DFT results

formula	space group	case	method	remark	energy relative to the ordered P3 structure [meV per atom]
trigonal ordered Ge0.25Si0.75O2	P312, No. 149	ordered, space group P312, 38% unlike pairs	TPSS	doubtful: it includes the strain energy of another functional's geometry	-0.641